Calculated properties

When O migration in bulk fcc Cu is calculated with PBEsol (remark: the same calculation in r2SCAN missed its lab check), the migration barrier of the interstitial O is 0.57 eV.

We ran r2SCAN on diffusive transport of oxygen along the Rh(111)/TiN(111) coincidence interface (TiN terminated by Ti) (near-coincidence 16:13 cell, rotated through 13.9°, TiN layer under -0.4% and -0.4% in-plane strain) (remark: this method missed its lab check; an idealized interface) and found that its migration barrier of the interstitial O (along [-101]) is 1.40 eV and its migration barrier of the interstitial O (along [1-21]) is 1.40 eV.

We ran RPBE on O grain-boundary diffusion in the (11$\bar{2}$2)[1$\bar{1}$00] symmetric tilt GB of HCP Ru (remark: the same calculation in r2SCAN missed its lab check) and found that its migration barrier of the interstitial O (along [1-100]) is 1.03 eV and its migration barrier of the interstitial O (along [11-2-3]) is 0.68 eV.

When diffusive transport of oxygen along the Cu(111)/TiN(111) coincidence interface (TiN terminated by N) (near-coincidence 4:3 cell, rotated through 30°, TiN layer under -2.4% and -2.4% in-plane strain) is calculated with PBEsol (remark: the same calculation in r2SCAN missed its lab check; an idealized interface), the migration barrier of the interstitial O (along [-101]) is 0.50 eV and the migration barrier of the interstitial O (along [1-21]) is 0.50 eV.

When O diffusion in bulk Rh is calculated with RPBE (remark: the same calculation in r2SCAN missed its lab check), the migration barrier of the interstitial O is 1.33 eV.

When O diffusion along the coincidence interface of Mo(110) with Ti-terminated TiN(111) (near-coincidence 14:13 cell, rotated through 0.8°, TiN layer under 0.2% and -2.7% in-plane strain) is calculated with r2SCAN (remark: this method missed its lab check; an idealized interface), the migration barrier of the interstitial O (along [-111]) is 1.74 eV and the migration barrier of the interstitial O (along [1-12]) is 1.74 eV.

We ran PBEsol on diffusive transport of oxygen along the Σ3[1$\bar{1}$0](112) symmetric tilt GB in aluminum (fcc) (remark: the same calculation in r2SCAN missed its lab check) and found that its migration barrier of the interstitial O (along [1-10]) is 0.39 eV and its migration barrier of the interstitial O (along [11-1]) is 0.93 eV.

We ran PBEsol on O diffusion along the coincidence interface of Mo(110) with Ta-terminated WC-type TaN(0001) (near-coincidence 15:14 cell, rotated through 0.4°, TaN layer under 1.4% and -0.7% in-plane strain) (remark: the same calculation in r2SCAN missed its lab check; an idealized interface) and found that its migration barrier of the interstitial O (along [-111]) is 1.99 eV and its migration barrier of the interstitial O (along [1-12]) is 1.74 eV.

When grain boundary diffusion of O in bcc Mo along the Σ5(210)[001] symmetric tilt boundary is calculated with r2SCAN (remark: this method missed its lab check), the migration barrier of the interstitial O (along [001]) is 0.82 eV and the migration barrier of the interstitial O (along [1-20]) is 1.74 eV.

We ran RPBE on O diffusion along the coincidence interface of Rh(111) with Al-terminated α-Al2O3(0001) (matched at 3:1 surface cells, rotated by 30°, Al2O3 strained by -2.2% and -2.2%) (remark: the same calculation in r2SCAN missed its lab check; an idealized interface; a lower path may exist; the cell's two interfaces act on each other across the thin layer) and found that its migration barrier of the interstitial O (along [-101]) is 1.16 eV and its migration barrier of the interstitial O (along [1-21]) is 1.16 eV.